At the ωB97M-V/SMD//B3LYP-D4 level, the second transition state in the aqueous cleavage of the Ti-O bond of Ti(OH)3-OSi(OH)3 (a cluster model of a silicate of Ti) by HF2⁻ (3 further explicit waters, etchant at 1 mol/L, a path on which the metal first binds the new group; at this point: Ti-F forms) shows a WBI of the forming Ti–F bond of 0.07.